Within r2SCAN, a (100)-oriented surface of ScZr4N in #15 is found to have an adsorption energy E_ads of H at the r2SCAN level of -1.32 eV.